## Li2SnPb3Cl10 (#1)
DFT (PBEsol) results
volume: 28.2 Å³/atom

## Y2Rh2Zn (#71)
DFT (PBEsol) results
volume: 19.3 Å³/atom

## Cr3PtAu4 (Cmmm)
HSE06 hybrid DFT results
remark: not the ground state
volume: 16.9 Å³/atom

## KHg4Bi2As (P4/mmm)
DFT (PBEsol) results
volume: 29.4 Å³/atom

## Mn6Co5Ge (Cmmm)
DFT (PBEsol) results
volume: 11.5 Å³/atom

## Sr2LaFeO6 (#225)
r2SCAN meta-GGA results
remark: not the ground state
volume: 14.1 Å³/atom

## MoW5Fe2S8 (#1)
DFT (PBEsol) results
volume: 16.1 Å³/atom

## ScHfPd6 (P4/mmm)
SevenNet-0 (machine-learned potential) results
volume: 16.2 Å³/atom

## Cd2Zn3Te2Se3 (#8)
Stillinger-Weber (force field) results
volume: 26.8 Å³/atom

## MoCo3Ni4 (I4/mmm)
SevenNet-l3i5 (machine-learned potential) results
volume: 11.3 Å³/atom

## MgHfSn2 (#166)
MACE-MPA-0 (machine-learned potential) results
volume: 23.2 Å³/atom

## Rh3Co4 (#166)
r2SCAN meta-GGA results
volume: 12.4 Å³/atom